MACE-MPA-0 (machine-learned potential) predicts that L12 Fe3Pt in Pm-3m (+2.4% biaxial strain in the (110) plane) (remark: without LO-TO splitting) has a highest Γ-point phonon frequency of 216 cm⁻¹. PET-MAD-S 1.6 (machine-learned potential) predicts that RbAuClF2 in C2/m (remark: doubtful: it relaxed to a cell whose proportions differ from the given one's by over 8%) has an E_form of -1.70 eV per atom. SCAN+rVV10 predicts that AuIn2LuO6 in No. 2 has a mean atomic volume of 12.5 A^3/atom. HISS gives CVZr2 in No. 187 (at the lattice parameters of Zr2TiC) a D(E) averaged from about 0.2 eV below to about 0.2 eV above EF of 0.590 states/eV per atom. MACE-MPA-0 (machine-learned potential) predicts that Pd2PtSe3Te3 in No. 146 has a mean atomic volume of 23.3 A^3/atom. r2SCAN gives BeSe2Te3Zn4 in No. 8 (at a pressure of 2 GPa) a first-shell Te bond distance (max.) of 2.619 Å and a volume change of -3.223 %. PET-OMAD-S (machine-learned potential) gives CdMgSe4Zn2 in No. 121 an elastic stiffness constant C44 of 27.31 GPa, a highest zone-center phonon frequency of the computed cell of 299.3 cm⁻¹, a ν_VRH of 0.336, an isotropic aggregate VP of 4.083 km s⁻¹, a polycrystalline transverse sound velocity of 2.031 km s⁻¹ and a θD^el of 233.2 K. r2SCAN gives Pb2Y in No. 63 (-1.5% (100) biaxial strain) (remark: without LO-TO splitting) a highest Γ-point phonon frequency of 154 cm⁻¹.